a collision-limit estimate on CCSD(T)//PBE0-D3(BJ) predicts that the gas-phase reaction GaH2(OSiMe3) → GaH2 + OSiMe3 (remark: not checked against measurements) has a log10 of an upper bound on the high-pressure rate constant in s⁻¹ (200 °C) of -34.2, a log10 of an upper bound on the high-pressure rate constant in s⁻¹ (300 °C) of -25.0 and a log10 of an upper bound on the high-pressure rate constant in s⁻¹ (400 °C) of -18.6.

a collision-limit estimate on ωB97M-V//PBE0-D3(BJ) gives the gas-phase reaction AlCl2(OtBu) → AlCl(OtBu) + Cl (remark: not checked against measurements) a log10 of an upper bound on the high-pressure rate constant in s⁻¹ (200 °C) of -37.9, a log10 of an upper bound on the high-pressure rate constant in s⁻¹ (300 °C) of -28.3 and a log10 of an upper bound on the high-pressure rate constant in s⁻¹ (400 °C) of -21.6.

a collision-limit estimate on ωB97M(2)//PBE0-D3(BJ) gives the gas-phase reaction HfMe(OMe)3 → Hf(OMe)3 + Me (remark: not checked against measurements) a log10 of an upper bound on the high-pressure rate constant in s⁻¹ (200 °C) of -15.9, a log10 of an upper bound on the high-pressure rate constant in s⁻¹ (300 °C) of -9.6 and a log10 of an upper bound on the high-pressure rate constant in s⁻¹ (400 °C) of -5.2.

a collision-limit estimate on PBE0-D3(BJ) gives the gas-phase reaction CoCl2(CO) → CoCl2 + CO (remark: not checked against measurements; a ground state's spin is unsure) a log10 of an upper bound on the high-pressure rate constant in s⁻¹ (200 °C) of 10.9, a log10 of an upper bound on the high-pressure rate constant in s⁻¹ (300 °C) of 11.8 and a log10 of an upper bound on the high-pressure rate constant in s⁻¹ (400 °C) of 12.4.